Computed values

We ran r2SCAN on HSE06 geometries on a silicon substitutional on hafnium adjacent to a vacant oxygen site (Si_Hf–Va_O) in o-HfO2 [Pca21, orthorhombic] (charge -1, spin 1/2, on the O site with 3 Hf at a mean 2.10 Å, about C1 symmetry, nucleus: O with 3 Hf at 2.02 to 2.09 Å, 3.05 Å from the atom with the most spin) (remark: the electron may be partly the host's own; in a test radical the isotropic part was over 25% off the all-electron value) and found that its ¹⁷O isotropic hyperfine coupling constant is -14.2 MHz and its uniaxial hyperfine constant b of the oxygen-17 nucleus (A∥ = a + 2b) is -1.60 MHz.
When a gallium substitutional on aluminum adjacent to the oxygen self-interstitial (Ga_Al–O_i) in sapphire (Al2O3) (charge +1, spin 1/2, about C1 symmetry, nucleus: O with 1 O at 1.32 Å and 1 Al at 1.77 Å, part of the defect and with the most spin) is calculated with HSE06, the ¹⁷O isotropic hyperfine coupling constant is -40.9 MHz, the uniaxial hyperfine constant b of the oxygen-17 nucleus (A∥ = a + 2b) is -98.6 MHz, the ¹⁷O quadrupole coupling constant is 15.8 MHz, the quadrupolar asymmetry parameter ηQ is 0.78, the atomic spin population (Voronoi partitioning) is 0.530 electrons and the integrated s spin density inside the atomic PAW sphere is 0.008 electrons.